r²SCAN+U predicts that PbCo7B16O32 in C2, no. 5 has a shear modulus of 72 GPa and a Young's modulus of 187 GPa.

r²SCAN+rVV10 predicts that MoHg8As7P8 in P1, no. 1 has a shear modulus of 11 GPa and a Young's modulus of 29 GPa.

r2SCAN meta-GGA predicts that calcium scandate in Cmcm, no. 63 has a shear modulus of 90 GPa and a Young's modulus of 228 GPa.

r²SCAN+U gives Li5Ni3Mn2O10 in P-1 a shear modulus of 91 GPa and a Young's modulus of 225 GPa.

r2SCAN meta-GGA gives MnP-type tungsten phosphide a shear modulus of 130 GPa and a Young's modulus of 327 GPa.

r²SCAN+rVV10 gives La6Rh3Ir in P2_1/m, no. 11 a shear modulus of 14 GPa and a Young's modulus of 38 GPa.

r2SCAN meta-GGA gives lithium chromium titanate in Imma, no. 74 a shear modulus of 77 GPa and a Young's modulus of 196 GPa.

r2SCAN meta-GGA predicts that NdPt2B in P6_222, no. 180 has a shear modulus of 46 GPa and a Young's modulus of 126 GPa.

r2SCAN meta-GGA predicts that Cu2NiMn3O8 in R-3m, no. 166 has a shear modulus of 65 GPa and a Young's modulus of 174 GPa.

As measured, Th (Fm-3m) has a shear modulus of 27.6 GPa and a Young's modulus of 80 GPa (293 K). r2SCAN meta-GGA predicts that fcc thorium has a shear modulus of 42 GPa and a Young's modulus of 100 GPa.

DFT (PBEsol) gives scandium monosulfide in P6_3/mmc, no. 194 a shear modulus of 66 GPa and a Young's modulus of 165 GPa.

r2SCAN meta-GGA gives Sr5Nb4O15 in P-3c1, no. 165 a shear modulus of 67 GPa and a Young's modulus of 171 GPa.

r2SCAN meta-GGA gives Zr2Mo2C3 in C2/m, no. 12 a shear modulus of 116 GPa and a Young's modulus of 295 GPa.

r2SCAN meta-GGA predicts that LiRh2Bi in Fm-3m has a shear modulus of 24 GPa and a Young's modulus of 69 GPa.

r2SCAN meta-GGA predicts that ThB12 in Fm-3m has a shear modulus of 221 GPa and a Young's modulus of 504 GPa.

r²SCAN+U gives Li2Fe3SbO8 in P6_3mc, no. 186 a shear modulus of 78 GPa and a Young's modulus of 200 GPa.